compound	symmetry	case	method	remark	strain normal to the (001) plane [%]
InGaTe2	I4/mcm	+1.2% biaxial strain in the (001) plane	PBEsol	-	-0.637
pre-perovskite lead titanate	I4/m, no. 87	+1.5% isotropic strain within the (001) plane	PBE	-	-0.755
Fe2SSe	P4/nmm	-3% biaxial strain in the (001) plane	rev-vdW-DF2	doubtful	2.893
tetragonal Ti2LaKO6	P4/mmm, no. 123	+1.2% isotropic strain within the (001) plane	PBEsol	-	-0.795
CaNi2O4	I41/a	+3.6% biaxial strain in the (001) plane	PBEsol	-	-1.990
CuAu-ordered AlGaN2	P-4m2, no. 115	-1% isotropic strain within the (001) plane	PBE	-	1.040
orthorhombic Sn2NiCu2Ag3	Pmm2, no. 25	-0.75% isotropic strain within the (001) plane	r2SCAN	-	1.054
tetragonal Al5Cu3Pt2	P4/mmm, no. 123	+1.5% isotropic strain within the (001) plane	PBE	-	-1.934
Cu2ZnSnS4	I-4	-0.8% biaxial strain in the (001) plane	r2SCAN	-	0.981
monoclinic PdTi3Si4	Pm, no. 6	+2% isotropic strain within the (001) plane	r2SCAN	-	-2.764
tetragonal molybdenum monoarsenide	I4_1md, no. 109	-0.5% isotropic strain within the (001) plane	PBEsol	-	0.570
tetragonal NiCo2Si6	I4/mmm, no. 139	+2.4% isotropic strain within the (001) plane	PBE	-	-2.714